| Formula | Space group | Functional | Net magnetic moment [μB per atom] |
|---|---|---|---|
| Al₂Co₃Zr | P4/mmm | r2SCAN | 0.00 |
| BaFe₃Mn₃O₁₁ | Cmcm | r2SCAN+U | 0.28 |